Calculated properties

| Formula | Case | Method | Remark | Result |
|---|---|---|---|---|
| amorphous phase of SiO2 | one Xe atom, lowest-energy interstitial site of one cell, centre 3.07 Å from the nearest pristine host atom, shortest contact with the host Xe···O 3.18 Å, static configuration | r2SCAN+rVV10 | a learned potential made the glass | highest harmonic vibrational wavenumber of the guest in the rigid glass 90 1/cm; 2nd highest harmonic frequency from the guest-only partial Hessian 60 1/cm; 3rd highest harmonic vibrational wavenumber of the guest in the rigid glass 40 1/cm |
| porous organosilicate glass (SiCOH) with a CH3:Si ratio of 2:3 (Si27C18O45H54 model) | one NH3 molecule, lowest-energy interstitial site of one cell, centre 2.67 Å from the nearest pristine host atom, shortest nonbonded contact H···H 2.64 Å, static configuration | r2SCAN+rVV10 | the glass is a bond-switching model | rigid-host harmonic frequency ω of guest mode 7 (in descending order of frequency) 230 1/cm; rigid-host harmonic frequency ω of guest mode 8 (in descending order of frequency) 220 1/cm; rigid-host harmonic frequency ω of guest mode 9 (in descending order of frequency) 180 1/cm; rigid-host harmonic frequency ω of guest mode 10 (in descending order of frequency) 110 1/cm; rigid-host harmonic frequency ω of guest mode 11 (in descending order of frequency) 70 1/cm |